m-zirconia, chlorine-magnesium pair (ClO–MgZr), charge -2, spin 1/2, on the O site with 3 Zr at a mean 2.09 Å, about C1 symmetry, nucleus: Mg with 5 O at 1.97 to 2.25 Å and 1 Cl at 2.35 Å, part of the defect, 4.63 Å from the atom with the most spin; hybrid DFT (HSE06) (remark: the isotropic part lacks core polarization); smallest-magnitude principal value of the ²⁵Mg hyperfine tensor -0.02 MHz; intermediate-magnitude principal value of the ²⁵Mg hyperfine tensor 0.05 MHz; largest-magnitude principal value of the ²⁵Mg hyperfine tensor 0.08 MHz